Simulation summary

HISS run on zinc-blende indium phosphide (F-43m), point defect H_i, overall spin moment 1 μB when the defect charge is 0, 0 μB when it is -1, metastable arrangement when it is 0 (remark: one charge is never the lowest (negative U)) finished: mass-weighted displacement ΔQ between charge states 0 and -1 = 5.44 amu^½ Å, largest atom displacement on changing charge state, 0/-1 = 0.41 Å